WV8 in I4/mmm, chromium incorporated on the vanadium sublattice (Cr_V) (14-fold site), 1 out of 24 by HSEsol -> DOS within ~0.4 eV of EF 0.994 states/eV per atom
ordered Sc2Hf0.5Ti0.5O5 in Cm, neutral scandium vacancy (V_Sc) (site 3 of 4), simulation box of 48 atoms by DD-RSH-CAM -> computed largest Eg near the Fermi energy 2.460 eV, computed energy separation between the highest filled and lowest empty states 1.850 eV, net spin magnetic moment per cell 3 μB, highest spin magnetic moment among all atomic sites 0.872 μB
NiCoTaSi3 in R3m, aluminum incorporated on the silicon sublattice (Al_Si) (next to 3 Co and 1 Ni), 1 out of 12 by HSE06 -> DOS within ~0.4 eV of EF 0.127 states/eV per atom
AlNi2Ge3 in C2221 by SevenNet-l3i5 (machine-learned potential) -> volume per atom 15 A^3/atom
Au2MgCa in R-3m by PBEsol -> DOS within ~0.2 eV of EF 0.458 states/eV per atom, mean Fermi velocity ⟨vF⟩ 7.553 10⁵ m/s
Ge2As2Te5 in P-3m1, Sn substituting for Ge, 1 in 8 by r2SCAN+rVV10 -> substitution energy -0.3 eV
Ga2ZnCo3 in P4/mmm by HSE06 -> computed E_gap 0.0 eV
Ta2Te3 in C2/m, sheet, 1 layer by HSE06+D3(BJ) (remark: doubtful: it includes the strain energy of another functional's geometry) -> formation energy per atom -0.2 eV per atom